First-principles data

At the PBEsol level, Sn4AuCo [R-3m, #166] (remark: without LO-TO splitting) shows a highest zone-center phonon of 187 cm⁻¹.
At the PBEsol level, Al3Cu4Ag [P3m1, #156] (remark: without LO-TO splitting) shows a highest zone-center phonon of 320 cm⁻¹.
At the PET-OMat-S (machine-learned potential) level, SnIn2Au6 [C2/m, #12] (remark: without LO-TO splitting) shows a highest zone-center phonon of 135 cm⁻¹.
At the r2SCAN level, BiAgF4 [I41md, #109] (remark: without LO-TO splitting) shows a highest zone-center phonon of 473 cm⁻¹.
At the PBEsol level, TaTi8 [I4/mmm, #139] (remark: without LO-TO splitting) shows a highest zone-center phonon of 232 cm⁻¹.
At the PBEsol level, Ga3Co2RhZr3 [P-62m, #189] (remark: without LO-TO splitting) shows a highest zone-center phonon of 251 cm⁻¹.
According to EAM (force field), CoAu5 [P4/mmm] (remark: without LO-TO splitting) has a highest zone-center phonon of 202 cm⁻¹.
At the rVV10 level, SnTi2Hf2S10 [C2/m, #12] (remark: without LO-TO splitting) shows a highest zone-center phonon of 334 cm⁻¹.